Task: estimate the r2SCAN+rVV10 result for CrAgTe4 in P2/m.
Answer: plasma frequency ω_p 1.77 eV, root-mean-square Fermi velocity 3.40 ×10⁵ m/s, interconnect figure of merit ρλ 60.6 ×10⁻¹⁶ Ω m², minimum plasma frequency 0.98 eV, max. plasma freq. 2.07 eV and electrical resistivity times electron mean free path (ρ·λ) for transport along the best axis 43.7 ×10⁻¹⁶ Ω m²

Task: estimate the DFT (r2SCAN) result for Zn6PdRh in Fmmm.
Answer: plasma frequency ω_p 6.15 eV, root-mean-square Fermi velocity 7.99 ×10⁵ m/s, interconnect figure of merit ρλ 11.1 ×10⁻¹⁶ Ω m², minimum plasma frequency 5.66 eV, max. plasma freq. 6.41 eV and electrical resistivity times electron mean free path (ρ·λ) for transport along the best axis 10.0 ×10⁻¹⁶ Ω m²